When (CH3)2NNH2* dissociating to N(CH3)2* + NH2* on Ir(111) carrying 1.9 preadsorbed (Cp) per square nanometre (surface cell area 1.61 nm²) is calculated with harmonic transition-state theory on RPBE//rev-vdW-DF2 (remark: the layer has a lower arrangement that the search missed; may be too fast, as any rise to the separated fragments isn't counted), the log10 k_fwd (s⁻¹) at 200 °C is 8.3, the log10 k_fwd (s⁻¹) at 300 °C is 9.0 and the log10 k_fwd (s⁻¹) at 400 °C is 9.5.
We ran transition-state theory on RPBE//r2SCAN+rVV10 on the ligand transfer O* + PF5 → O-PF4* + F*, which hands F to a top Si atom (originally bonded to 4 O) on amorphous SiO2 (1.4 free OH per nm²) (1.45 nm² surface cell) (remark: not checked against measurements; one patch of a glass that a learned potential made; the site is in a strained three-membered ring; the surface is metastable, as it has a lower form) and found that its log10 of the rate of passing over the activation barrier in s⁻¹ per available site, gas reactant at 1 Torr, 150 °C is -11.0, its log10 of the rate of passing over the activation barrier in s⁻¹ per available site, gas reactant at 1 Torr, 250 °C is -8.9 and its log10 of the rate of passing over the activation barrier in s⁻¹ per available site, gas reactant at 1 Torr, 350 °C is -7.4.
When CH4 adsorbed on Ru/Si-terminated CsCl-type RuSi(110) precovered with 8.2 CH3 per nm² (surface cell area 0.97 nm²) is calculated with rev-vdW-DF2 (remark: the surface itself rearranges), the r(C–H) within the adsorbate is 1.10 Å.
We ran r2SCAN ΔSCF on r2SCAN+rVV10 geometries on a surface O atom (bonded to H and 2 Hf; 0.5 Å below the adsorbate-free surface's top heavy atom) beside reacted HBr (split into Br (on Hf) and H (on O)) on clean amorphous HfO2 (coverage = 0.84/nm2) (remark: its lab check passed, but had no case like this; one small patch, and a learned potential made the glass; other products may be lower) and found that its O 1s binding energy (referenced to the vacuum level of the adsorbate-free surface, calibrated to one measured line) is 537.18 eV, its ΔEB(O 1s) relative to the substrate line is 1.57 eV, its initial-state term of ΔEB(O 1s) relative to the substrate line is 0.49 eV and its final-state (screening) contribution to the O 1s binding energy shift from the substrate line is 1.08 eV.